Simulation summary

With DFT-r2SCAN, we obtain for the (01-12) surface of YHfONS (P3m1) (remark: may be polar) an E_surf of 1.28 J/m².
With DFT-r2SCAN, we obtain for the (001) surface of Hf2Nb5Tc (Pmm2) an E_surf of 2.23 J/m².
With DFT-r2SCAN, we obtain for the (210) surface of CuGaSi2As4 (Pc) an E_surf of 0.71 J/m².
Calculations on a (0 0 1) slab of TiTaCN (P4/mmm) with DFT-r2SCAN yield an E_surf of 1.63 J/m².
With DFT-PBEsol, we obtain for a (0 0 1) slab of Ti2NbGaH (P4/mmm) an E_surf of 2.17 J/m².
Calculations on a (10-13) slab of hexagonal niobium disilicide with DFT-r2SCAN yield an E_surf of 2.35 J/m².
Calculations on a (1 0 -2) slab of Ac2Ge2O7 (P2_1/c) with DFT-r2SCAN yield an E_surf of 0.83 J/m².
With DFT-r2SCAN, we obtain for a (11-26) slab of ZnInF3 (P6_3/mmc) an E_surf of 0.33 J/m².
Calculations on a (0 1 0) slab of MgGa6Al5Nb3O24 (Cm) with DFT-r2SCAN yield an E_surf of 1.59 J/m².
Calculations on a (0 1 0) slab of perovskite MnVO3 (Pnma) with DFT-r2SCAN yield an E_surf of 1.01 J/m².
Calculations on the (112) surface of NH4ZnF3 (P-4m2) with r2SCAN+rVV10 yield an E_surf of 0.63 J/m².
Calculations on a (10-17) slab of Sr2AuTe (R-3m) with r2SCAN+rVV10 yield an E_surf of 0.62 J/m².